Task: estimate the LAK result for ZrAuF6 [Fm-3m].
Answer: N(E) within ~0.2 eV of EF 0.777 states/eV per atom

Q: What does PET-OMAD-S (machine-learned potential) give for tetragonal Mg4ScSe5 [I4/mmm]?
A: The mean atomic volume is 20 Å3/atom.

Task: estimate the r²SCAN result for monoclinic Cd5Hf4Zn2 [P2/m].
Answer: mean atomic volume 20 Å3/atom

Task: estimate the r²SCAN result for trigonal AgAuCe2Ge2 [P3m1].
Answer: mean atomic volume 23 Å3/atom